Simulation summary

Formula & Space group & System & Theory & Remark & Result \\
\hline
alpha-quartz SiO2 & P3221 & vacancy of O next to a vacancy of Si, charge +1, spin 1/2, about C1 symmetry, nucleus: Si with 4 O at 1.60 to 1.64 Å, 4.33 Å from the atom with the most spin & DD-PBE0 on HSE06 geometries & this charge is never the stable one & integrated spin magnetization in the atom's Voronoi volume 0.000 electrons \\
adatom of fluorine on the RhAl(110) surface terminated by a mixed aluminum–rhodium layer & - & fluorine in the energetically favored site, area density 1.3 nm⁻² & rev-vdW-DF2 & has an imaginary mode, so a lower structure may lie near & maximum atomic displacement d$_{max}$ in the host 0.27 Å; elastic energy of the host crystal 0.15 eV \\
reaction chain-C6* → CCCCC* + C* on Si-terminated C54-TiSi2(111) & - & chain-C6: a chain of bare carbon atoms & rev-vdW-DF2 & this method missed its lab check; the surface itself rearranges & reaction barrier measured from the adsorbed reactant 1.33 eV \\
gaseous BMe2(NSi2H6)⁺ & - & doublet, cation of: (disilylamino)dimethylborane & ωB97X-D3(BJ) & - & distance between the central B atom and a coordinating C atom 1.570 Å; B–N separation 1.452 Å; bond angle ∠(C–B–C) 124 deg; C–B–N interatomic angle 118 deg \\
bare α-Al2O3(0001) & - & C atom (in CH3; bonded to 3 H, and to Al of the surface; one of 2 alike) of reacted InMe3 (split into CH3In (on O) and 2 × CH3 (on Al)), coverage 0.73 per nm² & PBEsol ΔSCF on r2SCAN+rVV10 geometries & its lab check passed, but had no case like this; other products may be lower & C 1s binding energy (referenced to the vacuum level of the adsorbate-free surface, calibrated to one measured line) 288.40 eV \\
aqueous deprotonation reaction [Ti(OH)$_{3}$(H$_{2}$O)$_{3}$]⁺ → [Ti(OH)$_{4}$(H$_{2}$O)$_{2}$] + H⁺ & - & - & ωB97M-V/SMD//B3LYP-D4 with no outer waters and a literature proton hydration energy & this method missed its lab check; the method's mean absolute error on like measurements is 4.1 log units & acid dissociation exponent at 25 °C 2.5; standard Gibbs free energy of reaction at 25 °C 14.4 kJ mol⁻¹ \\
pristine Cu(111) & - & H2 adsorbed on a full inhibitor layer of acetic acid (bound by AcOH → C2H3O2* + ½ H2; 6.7 per nm²), supercell area of 1.48 nm² & optB88-vdW//r2SCAN+rVV10 & r2SCAN+rVV10 missed its lab check on layers' densities and losses & molecular E$_{ads}$, negative for exothermic adsorption -0.05 eV \\
Mg-doped antipolar orthorhombic Pbca HfO$_{2}$ with 3.12% Mg on the cation sites and 1.56% charge-compensating O vacancies on the O sites & - & Hf$_{31}$MgO$_{63}$ SQS supercell, one configuration, matched to the polar phase's (111) plane at +1% biaxial strain, own lowest-energy orientation & r2SCAN+rVV10 & not checked against measurements & relative energy (polar Pca2_1 film = 0) -10.0 meV per formula unit \\
TaBr$_{5}$ on Al-terminated Al$_{3}$Ta(110) & - & - & detailed balance with unit sticking on r2SCAN+rVV10//rev-vdW-DF2 & the same calculation in rev-vdW-DF2 missed its lab check on binding energies & log10 of the thermal desorption rate constant k$_{des}$ in s⁻¹ at 200 °C -9.8; log10 of the thermal desorption rate constant k$_{des}$ in s⁻¹ at 300 °C -5.1; log10 of the thermal desorption rate constant k$_{des}$ in s⁻¹ at 400 °C -1.8 \\
Ir & Fm-3m, No. 225 & freestanding 3.11-nm-thick (111)-oriented thin film, 14 layers of atoms, upper face decorated with ordered hydrogen adatoms (7.8 nm⁻²), J ∥ [10-1], T = 300 K & DFT (r2SCAN) & not checked against measurements & ballistic electrical conductance per unit transverse length 60.0 G₀/nm; specific ballistic conductance G$_{b}$/A 1.49 ×10¹⁵ S/m²; per-area ballistic conductance ratio (G/A)/(G/A)_bulk 0.744; electrical conductivity normalized to the bulk value for the same constant relaxation time 0.561; G$_{bal}$/G$_{bal}$,clean along the same crystal direction 0.850 \\
iPrOH adsorbed on bare Rh(111) & - & coverage 1.01 per nm², intact & r2SCAN+rVV10 & this method missed its lab check & electronic adsorption energy ΔE$_{ads}$, exothermic negative -1.02 eV \\
beta-Si$_{3}$N$_{4}$ & P6$_{3}$/m, No. 176 & Au interstitial defect, charge 0, spin 1/2, about C3h symmetry, nucleus: N with 3 Si at 1.75 to 1.77 Å, 2.54 Å from the atom with the most spin, mean of 3 alike & PBEsol on HSE06 geometries & - & isotropic hyperfine parameter A$_{iso}$ of ¹⁴N 9.06 MHz; ¹⁴N anisotropic hyperfine constant b (A∥ = a + 2b) 4.44 MHz; ¹⁴N nuclear quadrupole coupling constant -1.60 MHz; integrated spin magnetization in the atom's Voronoi volume 0.086 electrons \\
Sc-doped layered hexagonal GaN (33.3% of cation sites, layers held flat) & - & lattice-matched in plane to wurtzite (0001), biaxially strained by +1%, one SQS supercell (Ga$_{32}$Sc$_{16}$N$_{48}$) & r2SCAN+rVV10 & not checked against measurements & ΔE relative to the wurtzite film 265.7 meV per formula unit \\
Mo(110) surface with an adatom & - & reaction Mo(HCOO)2* + HCOOH(g) → Mo(HCOO)3* + 0.5 H2(g) at the added Mo atom (originally bonded to 4 Mo), cell area 1.75 nm² & rev-vdW-DF2//r2SCAN+rVV10 & not checked against measurements; a state may be metastable & reaction energy of ligand uptake -1.60 eV \\
amorphous form of InGaZnO$_{4}$ & - & O atom (neighbours Ga at 1.85 Å (which has 4 O), In at 2.15 Å (6 O), In at 2.37 Å (4 O), In at 2.44 Å (4 O); 3.06 Å from the defect) at an O vacancy (charge 0; the missing O was bonded to 2 In and 1 Zn; nearest metals In at 1.7 Å, In at 2.0 Å, Zn at 2.6 Å, Ga at 3.4 Å and Ga at 3.7 Å) & HSE06 ΔSCF on r2SCAN geometries & not checked against measurements; a learned potential made the glass & XPS chemical shift ΔE$_{b}$ of the O 1s level relative to its mean in the defect-free film -0.72 eV \\
[InF$_{5}$(H$_{2}$O)]2− in water & - & six-coordinate octahedral, total spin 0 & ωB97M-V/SMD//B3LYP-D4 with no outer waters & - & intrinsic atomic orbital (IAO) charge of the In atom 1.64 e; mean q$_{IAO}$ per F ligand -0.75 e; intrinsic atomic orbital (IAO) charge of the aqua ligand 0.13 e; IAO partial charge of the most positively charged hydrogen atom 0.430 e \\